Computed values

Compound, Space group, System, Theory, Remark, Result, lab value
Cr2Ta2O11, R-3m, "gap: G0W0, wavelength: 193, thickness: 500", G₀W₀@r²SCAN, -, calculated G0W0 band gap to which the spectrum is shifted 3.68 eV, -
Pb2OSe, C2/c, -, r2SCAN, -, r2SCAN electronic dielectric constant 10.43, -
AsSe2, P2_1, "temperature: 600, bands: hse06, carriers: electrons, doping: 19", perturbation theory (r²SCAN), -, electronic dielectric constant supplied to AMSET 10.2, -
germanium(IV) sulfide, I-42d, -, r²SCAN's bands fitted to HSE06's (with spin-orbit coupling), -, input bandgap (HSE06+SOC) 3.69 eV, -
Ni3SeO6, R3, (10-17) surface, r²SCAN+U, may be polar, surface energy σ 1.3 J/m², -
Ca2MnSnO6, P2_1/c, temperature: 300, HSE06, without scattering by spins, "maximum directional lattice thermal conductivity κ_lat at T = 300 K (BTE with HSE06 force constants) 7.05 W/m-K; isotopically pure mean κ_L at 300 K (HSE06, BTE) 6.35 W/m-K; aa component of the lattice thermal conductivity tensor at 300 K (phonon Boltzmann equation, DFT-HSE06) 6.12 W/m-K; κ_L along b at 300 K (BTE, HSE06) 5.97 W/m-K; component of the lattice thermal conductivity tensor along c at 300 K (DFT-HSE06, BTE) 6.19 W/m-K", -
Sr3Mg7Ga4, C2/m, -, r2SCAN, -, "r2SCAN plasma frequency 3.36 eV; r2SCAN resistivity of a square wire of width 8 nm at 300 K 45.6 micro-ohm cm; Ziman resistivity ρ_e-ph at T = 77 K (r²SCAN) 6.63 micro-ohm cm; τ_Drude (300 K, r2SCAN) 11.4 fs; r2SCAN phonon-limited TCR at 300 K 0.356 % per K; ρ_max/ρ_min over crystal directions in r2SCAN 1.52", -
ordered Bi2Te1.5Se1.5, R3m, -, strained cells' stresses (r²SCAN+D4), -, input longitudinal modulus for the AMSET calculation 52 GPa, -
CaGe2O5, P-1, -, r²SCANh, -, static k value 11, "CaGe2O5 (phase not stated): static permittivity 10.9 (ceramic, at 10 GHz)"
Y2PbTe, P4/mmm, -, r²SCAN+rVV10, -, bulk modulus 62 GPa, -
KBa2Nb3O9, P-3m1, "wavelength: 1000, thickness: 10", r2SCAN, -, "minimum plasma energy over polarizations 3.73 eV; E_p,mid/E_p,max of the three principal plasma energies 1; optical transmission window width above the lowest-energy plasmon 2.34 eV; reflectance at 1000 nm 92 %; plasmonic FOM (−Re ε/Im ε) at 1000 nm 8.17; L* 21", -
La3GdO, Pm-3m, -, r²SCAN+rVV10, -, mean atomic volume 28 A^3/atom, -
Heusler Co2MnGe, -, -, r2SCAN, -, theoretical density 8.87 g/cm³; energy relative to the most stable decomposition products -44 meV atom⁻¹; energy of cohesion 4.40 eV/atom; N(E_F) 0.31 per eV per atom, -
Bi2MgTe4, R-3m, -, Boltzmann equation in r²SCAN+rVV10, -, "off-diagonal share of the lattice thermal conductivity at 300 K from r2SCAN Boltzmann transport 7.88 %; ratio of κ_L in the most conductive direction to that in the least conductive at 300 K (Boltzmann transport, r²SCAN) 3.07; minimum over directions of the lattice thermal conductivity κ_l at 300 K from r2SCAN Boltzmann transport 0.61 W/m-K; mean relative phonon linewidth at 300 K (BTE, r2SCAN) 3.63 %", -
YbNi4P2, P42/mnm, -, r2SCAN, -, magnetic moment 0.0 μB per atom, -
Mg2Al2Se5, P-3m1, -, "a thermal average over PBEsol's bands (fitted to HSE06's, with spin-orbit coupling)", -, hole conductivity effective mass (HSE06 bands) 0.998 m0, -